{"formula": "CuAg₈", "sg": "P-31m", "xc": "DFT (r2SCAN)", "PDOS(EF) of copper 3d orbitals per eV per atom of Cu": 0.077, "PDOS(EF) of silver 4d orbitals per eV per atom of Ag": 0.037}
{"formula": "Sr₂Ni₃PtGe₄", "sg": "P-4m2", "xc": "DFT (r2SCAN)", "PDOS(EF) of strontium 4d orbitals per eV per atom of Sr": 0.40, "PDOS(EF) of nickel 3d orbitals per eV per atom of Ni": 0.59, "PDOS(EF) of platinum 5d orbitals per eV per atom of Pt": 0.47, "PDOS(EF) of germanium 4s orbitals per eV per atom of Ge": 0.037, "PDOS(EF) of germanium 4p orbitals per eV per atom of Ge": 0.41}
{"formula": "FeVSe₂", "sg": "P-4m2", "xc": "r2SCAN+rVV10", "PDOS(EF) of iron 3d orbitals per eV per atom of Fe": 1.03, "PDOS(EF) of vanadium 3d orbitals per eV per atom of V": 0.42, "PDOS(EF) of selenium 4p orbitals per eV per atom of Se": 0.046}
{"formula": "PrPt₅", "sg": "P6/mmm", "xc": "DFT (r2SCAN)", "PDOS(EF) of praseodymium 5d orbitals per eV per atom of Pr": 0.26, "PDOS(EF) of platinum 5d orbitals per eV per atom of Pt": 0.63}
{"formula": "TiNb₂Ga₄", "sg": "I4/mmm", "xc": "DFT (r2SCAN)", "PDOS(EF) of titanium 3d orbitals per eV per atom of Ti": 0.56, "PDOS(EF) of niobium 4d orbitals per eV per atom of Nb": 0.34, "PDOS(EF) of gallium 4s orbitals per eV per atom of Ga": 0.009, "PDOS(EF) of gallium 4p orbitals per eV per atom of Ga": 0.045}
{"formula": "Ti₃Ni₂", "sg": "Pmmm", "xc": "DFT (r2SCAN)", "PDOS(EF) of titanium 3d orbitals per eV per atom of Ti": 1.05, "PDOS(EF) of nickel 3d orbitals per eV per atom of Ni": 0.52}
{"formula": "PbMgPuO₆", "sg": "P-31c", "xc": "DFT (r2SCAN)", "PDOS(EF) of lead 6s orbitals per eV per atom of Pb": 0.49, "PDOS(EF) of lead 6p orbitals per eV per atom of Pb": 0.020, "PDOS(EF) of plutonium 6d orbitals per eV per atom of Pu": 0.038, "PDOS(EF) of plutonium 5f orbitals per eV per atom of Pu": 0.56, "PDOS(EF) of oxygen 2p orbitals per eV per atom of O": 0.12}
{"formula": "LaNiRhSbP", "sg": "P4/nmm", "xc": "DFT (r2SCAN)", "PDOS(EF) of phosphorus 3p orbitals per eV per atom of P": 0.31}
{"formula": "Co₂Ni₃Pd", "sg": "R-3m", "xc": "DFT (r2SCAN)", "PDOS(EF) of cobalt 3d orbitals per eV per atom of Co": 0.98, "PDOS(EF) of nickel 3d orbitals per eV per atom of Ni": 0.93, "PDOS(EF) of palladium 4d orbitals per eV per atom of Pd": 0.36}
{"formula": "Sr₂ZnGaN", "sg": "P2₁/m", "xc": "DFT (r2SCAN)", "PDOS(EF) of strontium 4d orbitals per eV per atom of Sr": 0.16, "PDOS(EF) of zinc 3d orbitals per eV per atom of Zn": 0.015, "PDOS(EF) of gallium 4s orbitals per eV per atom of Ga": 0.015, "PDOS(EF) of gallium 4p orbitals per eV per atom of Ga": 0.70, "PDOS(EF) of nitrogen 2p orbitals per eV per atom of N": 0.17}
{"formula": "ordered Hf₀.₅Ti₁.₅Rh", "sg": "P4mm", "xc": "DFT (r2SCAN)", "PDOS(EF) of hafnium 5d orbitals per eV per atom of Hf": 0.40, "PDOS(EF) of titanium 3d orbitals per eV per atom of Ti": 0.47, "PDOS(EF) of rhodium 4d orbitals per eV per atom of Rh": 0.24}
{"formula": "Sc4Rh5In", "sg": "P4/mmm", "xc": "DFT (r2SCAN)", "PDOS(EF) of scandium 3d orbitals per eV per atom of Sc": 0.17, "PDOS(EF) of rhodium 4d orbitals per eV per atom of Rh": 0.18, "PDOS(EF) of indium 5s orbitals per eV per atom of In": 0.008, "PDOS(EF) of indium 5p orbitals per eV per atom of In": 0.19}